| Compound | Symmetry | System | Functional | Remark | Result |
|---|---|---|---|---|---|
| interstitial H in non-crystalline In-Ga oxide of metal ratio In:Ga = 2:1 | - | mean over O sites coordinated by 1 In and 3 Ga | r2SCAN meta-GGA | a learned potential made the glass; not checked against measurements | relative energy with respect to the average oxygen site, charge +1 0.44 eV |
| L12 zirconium trialuminide | Pm-3m, no. 221 | crystal structure from r2SCAN | r²SCAN + spin-orbit coupling | - | ballistic-limit conductance per cross-sectional area, current crossing the (001) plane 0.770 ×10¹⁵ S/m²; ballistic-limit conductance per cross-sectional area, current crossing the (110) plane 0.767 ×10¹⁵ S/m²; ballistic-limit conductance per cross-sectional area, current crossing the (111) plane 0.760 ×10¹⁵ S/m² |
| clean Ru(0001) | - | HfI4 adsorbed on a full inhibitor layer of trimethoxy(propyl)silane (bound by Si(nPr)(OMe)3 → SiC6H15O3* + ½ H2; 1.9 per nm²), less one molecule per cell,, surface cell area 1.57 nm² | transition-state theory on r²SCAN+rVV10 | not checked against measurements; with estimated vibrations | Arrhenius activation energy of molecular desorption at 250 °C 5.12 eV; lg(A/s⁻¹) for desorption of the undissociated molecule, T = 250 °C 18.5; decadic logarithm of the molecular desorption rate constant in s⁻¹ at 150 °C -42.4; decadic logarithm of the molecular desorption rate constant in s⁻¹ at 250 °C -30.8; decadic logarithm of the molecular desorption rate constant in s⁻¹ at 350 °C -22.9 |
| CO adsorbed on Si-terminated PtSi(011) (axes b < a < c) | - | - | detailed balance with unit sticking on rev-vdW-DF2 | this method missed its lab check on binding energies | log10(k_d/s⁻¹) for desorption at 200 °C 9.2; log10(k_d/s⁻¹) for desorption at 300 °C 10.2; log10(k_d/s⁻¹) for desorption at 400 °C 10.9 |
| polar orthorhombic (Pca2_1) Hf0.5Zr0.5O2, La on 12.5% of cation sites, Ti on 6.25% of cation sites, compensating O vacancies on 3.12% of O sites | - | cell and ions relaxed to zero stress, single Hf13Zr13La4Ti2O62 SQS cell | HSE06 on r²SCAN+rVV10 geometries | not checked against measurements | theoretical band gap (counting any defect levels) 4.42 eV |
| H in place of O at the 180° domain wall on (100) in polar orthorhombic (Pca21) Hf0.5Zr0.5O2 | - | with the tetragonal pattern reversed and the polar layers in register, cations ordered in planes that alternate along c, charge +1, defect at (0.25, 0.75, 0.25) of the non-polar parent's cell, 3-fold O site, one defect per 51 Å² of wall, wall moving with oxygen crossing the cation plane | HSE06 on r²SCAN+rVV10 geometries | not checked against measurements | total barrier to moving the same area of domain wall with no defect present 0.106 eV |
| 8-formula-unit SrTiO3 perovskite supercell with 1 La substituted for Sr and 1 Ga for Ti | - | stress-free P1 structure, one SQS configuration, axes of the pseudocubic cell with a ≤ b ≤ c | DFT-LDA | not checked against measurements; functionals disagree on how polar it is; the cell is polar, so this may be a frozen ferroelectric's response; omits the quantum motion that keeps real SrTiO3 non-polar; includes local shifts around the defects | ionic contribution to the polarization based on formal charges 1.3 μC/cm² |
| copper | Fm-3m, no. 225 | C_i center, most favorable site, C 6-fold coordinated to Cu, μ_C referenced to CH4 consumed and H2 formed | PBEsol on rescaled r²SCAN geometries | the same calculation in r2SCAN missed its lab check on heats of solution | E_sol (no ZPE) 3.93 eV; zero-point-corrected dissolution energy (zero-point term from r²SCAN) 3.38 eV |
| gas-phase dissociation Hf(OMe)3(SMe)⁻ → Hf(OMe)3⁻ + SMe | - | - | ωB97M-V//ωB97X-D3(BJ) | not checked against measurements; the ion is at best metastable; a dipole-bound anion wouldn't show in this basis | fragmentation energy at 0 K 3.19 eV |
| an isolated pair of neutral Be and Co atoms | - | lowest electronic state found | scalar-relativistic r²SCAN | - | E_HOMO at R = 0.1 Å -3.44 eV; E_HOMO at R = 0.125 Å -3.33 eV; E_HOMO at R = 0.15 Å -3.26 eV; E_HOMO at R = 0.2 Å -3.20 eV; E_HOMO at R = 0.25 Å -3.18 eV; E_HOMO at R = 0.3 Å -3.16 eV |
| elemental silicon | Fd-3m, no. 227 | interstitial He at the coherent twin boundary on (111), defect charge 0, most favorable bulk site taken as zero | PBEsol on rescaled r²SCAN geometries (VASP) | not checked against measurements | E_seg (0.0 Å from the fault midplane, coordinated by 6 Si) -0.300 eV |
| short-circuited Ir(001)/wurtzite AlN(0001)/Ir(001) capacitor | - | 8 cation layers, mismatch taken up by straining the fcc Ir, abrupt interfaces, no domain walls, layers counted from the electrode the polarization points away from | r²SCAN+rVV10 | not checked against measurements | out-of-plane polar shift between the cation and anion sublattices at cation layer 7 0.60 Å; out-of-plane polar shift between the cation and anion sublattices at cation layer 8 0.63 Å |
| hydrogenated a-SiCN containing 39 atom % H (Si36N22C28H54 supercell) | - | reaction Si-H + H2S → Si-SH + H2 of one molecule with one Si-H bond, at one 1.49 Å bond picked as typical, with the attacked Si bonded to H at 1.49, N at 1.73, N at 1.78 and C at 1.95 Å, and the leaving H to 1 Si, with the molecule beside it, before it reacts | r²SCAN+rVV10 | the glass is a bond-switching model | partial charge of the attacked silicon from Bader analysis 2.88 e; AIM charge on the departing hydrogen atom -0.68 e; Bader charge of the sulfur from the molecule 0.06 e; partial charge (Bader) on the transferred H -0.02 e |
| intralayer S interstitial in free-standing monolayer TiS3 | - | - | HSE06 hybrid DFT | the same atoms are lower as another defect; not checked against measurements | binding energy of the free neutral atom to the sheet (positive if bound) 0.43 eV |
| stack of α-In2Se3 (fourfold side down), α-In2Se3 (fourfold side up) and α-In2Se3 (fourfold side down) (bottom to top) in AbBcA BaCcB CaAbC stacking | - | stacking listed bottom to top, anions in uppercase | r²SCAN+rVV10 | not checked against measurements | van der Waals gap between the facing atomic planes of layers 1 and 2 from the bottom 3.067 Å; van der Waals gap between the facing atomic planes of layers 2 and 3 from the bottom 3.131 Å |
| AlCl3 adsorbed on fluorinated wurtzite ZnO(0001), with 5.6 bridging F per nm² | - | coverage 0.92 per nm², intact | RPBE-D3//r²SCAN+rVV10 | not checked against measurements; partly dissociated, with a bond stretched by over 18%; the slab has an unscreened polarization field; at best metastable, as a reacted form is lower in r2SCAN+rVV10; a bond of the surface opens | E(adsorbate/surface) − E(surface) − ½E(Al2Cl6) -2.64 eV |